Simulation summary

Within DFT-r2SCAN, an O atom (bonded to 1 In and 3 Zn; 3.94 Å from the defect) at an O vacancy holding one H (charge +1; as H on metal; the missing O was bonded to 1 Ga and 2 Zn; nearest metals Zn at 2.1 Å, Ga at 2.2 Å, Zn at 2.5 Å, Zn at 3.3 Å and Ga at 3.8 Å) in amorphous InGaZnO4 of low density (5.53 g/cm³) (remark: not checked against measurements; a learned potential made the glass; includes a lasting rearrangement of the glass; without the cell's charged background, about 0.2 eV higher per unit of positive charge; with the core hole its sign may differ) is found to have an initial-state contribution to the O 1s binding energy shift from the average over O atoms in the defect-free film of -0.03 eV and an initial-state O 1s core-level binding energy shift relative to the same atom in the defect-free structure of -0.03 eV.